| Crystal | Symmetry | Case | Functional | Result |
|---|---|---|---|---|
| dimolybdenum nitride | I4<sub>1</sub>/amd | Fe hopping between interstitial positions | RPBE on r²SCAN geometries | Fe magnetic moment at the saddle point 0 μ_B |
| molybdenum phosphide | P-6m2 | Fe hopping between interstitial positions | optB86b-vdW on r²SCAN geometries | Fe magnetic moment at the saddle point 0.66 μ_B |
| pentatitanium trisilicide | P6<sub>3</sub>/mcm | Fe incorporated on the Si sublattice (Fe<sub>Si</sub>) | DFT (r2SCAN) | magnetic moment on the Fe atom 2.19 μ_B; relaxation volume 0.1 Å^3; minimum Fe-Ti distance 2.58 Å; minimum Fe-Si distance 2.84 Å |
| TiC | Fm-3m | Fe migration by the vacancy mechanism, on C's site, paired with a vacancy of C | PBEsol on r²SCAN geometries | magnetic moment of the iron atom in the minimum-energy configuration 0 μ_B |
| iridium oxide | P4<sub>2</sub>/mnm | Fe incorporated on the Ir sublattice (Fe<sub>Ir</sub>) | RPBE on r²SCAN geometries | magnetic moment on the Fe atom 3.75 μ_B |